First-principles data

SrAgAl$_{6}$ [No. 123], Zn$_{Ag}$, 1 in every 4 substituted
functional: GGA-PBEsol
ΔE$_{sub}$: 0.38 eV

Ca$_{3}$Mg$_{3}$In$_{8}$ [No. 12], neutral O$_{i}$, simulation box of 28 atoms
functional: HSE06
N(E) within ~0.4 eV of E$_{F}$: 0.268 states/eV per atom

alpha-diplatinum silicide, Re$_{Si}$, 1 in every 8 substituted
functional: v2-sregTM
N(E) within ~0.4 eV of E$_{F}$: 0.354 states/eV per atom
spin polarisation near the Fermi level: 13.59 %
net spin magnetisation per cell: 1.937 Bohr magnetons
maximum spin magnetic moment on a single atom: 1.463 Bohr magnetons

HgSnS [No. 156]
functional: PET-OMAD-S (machine-learned potential)
B$_{0}$: 33 GPa

Pt2NiCu5 [Pbam], neutral Cu-on-Ni antisite, 32-atom cell
functional: vdW-DF2
N(E) within ~0.4 eV of E$_{F}$: 0.634 states/eV per atom

silver aluminum telluride (AgAlTe$_{2}$) [No. 122], Mo$_{Ag}$, 1 in every 8 substituted
functional: r²SCAN
net spin magnetisation per cell: 5 Bohr magnetons
maximum spin magnetic moment on a single atom: 3.556 Bohr magnetons

Cu$_{6}$SbAsSe$_{8}$ [No. 38]
functional: r²SCAN
average distance d$_{avg}$ from Sb to the 4 nearest atoms: 2.637 angstrom

PtSiS$_{3}$ [No. 12]
functional: sX-LDA
calculated E$_{g}$: 2.42 eV

Y$_{3}$N$_{2}$ [No. 166]
functional: HSE03
N(E) within ~0.2 eV of E$_{F}$: 0.500 states/eV per atom

Sc$_{3}$Rh$_{2}$In$_{3}$ [No. 189], Ru$_{Rh}$, 1 in every 6 substituted
functional: LDA
N(E) within ~0.4 eV of E$_{F}$: 0.652 states/eV per atom

TiPtAl$_{2}$ [No. 123]
functional: GGA-PBEsol
remark: doubtful: the average over energy may be far from the value at the Fermi level itself, and can even change the other way
N(E) within ~0.4 eV of E$_{F}$: 0.463 states/eV per atom

TaMn2Ge [Fm-3m], (110) surface, 6.2 Å film
functional: HSE06
N(E) within ~0.2 eV of E$_{F}$: 0.339 states/eV per atom
spin polarisation near the Fermi level: -2.09 %
maximum spin magnetic moment on a single atom: 4.022 Bohr magnetons